strontium molybdate(VI) (SrMoO4) (Cmcm)
functional: r²SCAN shifted to the HSE06 gap
n_∞: 1.88
ion-clamped dielectric constant: 3.53
589 nm refractive index: 1.92
optical birefringence (λ → ∞): 0.078
double refraction for 589 nm light: 0.084
Abbe coefficient: 33
lab value: SrMoO4 (I41/a): refractive index 1.91 (at 589 nm)

beta-silver bismuth diselenide
functional: r²SCAN shifted to the HSE06 gap + SOC
n_∞: 4.71
ion-clamped dielectric constant: 22.1
589 nm refractive index: 6.03
optical birefringence (λ → ∞): 0.282
double refraction for 589 nm light: 0.380
direct-transition absorption onset at α = 1 × 10⁴ cm⁻¹: 1.01 eV

KPtIO6 (P312)
functional: r²SCAN shifted to the HSE06 gap
n_∞: 1.97
ion-clamped dielectric constant: 3.88
589 nm refractive index: 2.03
optical birefringence (λ → ∞): 0.228
double refraction for 589 nm light: 0.266
Abbe coefficient: 22

layered double perovskite Cs4CuSb2Cl12
functional: r²SCAN+rVV10 shifted to the HSE06 gap
n_∞: 2.20
ion-clamped dielectric constant: 4.82
589 nm refractive index: 1.78
optical birefringence (λ → ∞): 0.504
double refraction for 589 nm light: 1.742
direct-transition absorption onset at α = 1 × 10⁴ cm⁻¹: 1.51 eV

ThRhBi (F-43m)
functional: r²SCAN+rVV10 shifted to the HSE06 gap
n_∞: 4.29
ion-clamped dielectric constant: 18.4
589 nm refractive index: 5.28
direct-transition absorption onset at α = 1 × 10⁴ cm⁻¹: 1.16 eV
theoretical absorption onset relative to the band gap: 0.14 eV
direct-transition absorption onset at α = 10 × 10⁴ cm⁻¹: 1.62 eV

potassium ferrate(VI) (K2FeO4) (Pnma)
functional: r²SCAN+U shifted to the HSE06 gap
n_∞: 1.90
ion-clamped dielectric constant: 3.61
589 nm refractive index: 1.98
optical birefringence (λ → ∞): 0.029
double refraction for 589 nm light: 0.031
Abbe coefficient: 14

K2RuW3O12 (R-3m)
functional: r²SCAN shifted to the HSE06 gap
n_∞: 2.30
ion-clamped dielectric constant: 5.28
589 nm refractive index: 2.41
optical birefringence (λ → ∞): 0.229
double refraction for 589 nm light: 0.295
direct-transition absorption onset at α = 1 × 10⁴ cm⁻¹: 1.72 eV

Rb3Au2I (I4/mmm)
functional: r²SCAN shifted to the HSE06 gap
n_∞: 1.94
ion-clamped dielectric constant: 3.76
589 nm refractive index: 2.07
optical birefringence (λ → ∞): 0.009
double refraction for 589 nm light: 0.025
Abbe coefficient: 8.2